Computed values

Compound	Space group	Method	Result
YLuV2O8	I-4m2	HISS	θ$_D$ from elastic constants 474.7 K
Ca$_3$Ba$_3$SeS$_5$	Cm, no. 8	r²SCAN+D4	hole conductivity effective mass (directional harmonic mean) 0.592 m_0
W3Si2	P4/mbm	DFT-LDA	density of states within about 0.2 eV of the Fermi energy 0.497 states/eV per atom
In2AlGaSe4	Cm	PET-OMat-S (machine-learned potential)	volume 29.0 Å^3/atom